Computed values

Compound; Space group; Case; Functional; Calculated bandgap [eV]; experiment
TlTaCl₆ (thallium tantalum chloride); C2/c; -; HSE; 3.8; -
BiMgO₄B; Pbcn; -; HSE; 4.2; -
CaZn2As2; P-3m1; -; GW (G0W0 from r2SCAN); 1.4; -
CdSiP₂ (cadmium silicon phosphide); Pca2₁; start: r²SCAN; GW (G0W0 from r2SCAN); 2.4; CdSiP2 (chalcopyrite, I-42d): band gap 2.2 eV (298 K)
RbNaS; P4/nmm; -; HSE; 3.5; -
Mg₂CdF₆ (magnesium cadmium fluoride); P-31m; -; HSE; 7.3; -
ZrNI (zirconium nitride iodide); P2₁/c; -; r2SCAN+rVV10; 1.9; -
BaCdTe2; Pnma; -; r²SCAN; 1.6; -